Simulation summary

Within hybrid DFT (HSE06), C_i near SiO2 on polar-face 4H-SiC (model 3) (amorphous SiO2 on 4H-SiC(000-1) (C face), interface no. 2, 5.0 Å from the interface into the SiO2, coordinated by 1 O + 1 Si at q = +2 and by 1 O + 2 Si at q = -2) (remark: one site in one model) is found to have an integrated spin density in charge state +2 of 0.00 μB, a d(C–O), shortest bond of the C atom, q = +2 of 1.111 Å and an IAO charge on the carbon atom (q = +2) of 0.31 e.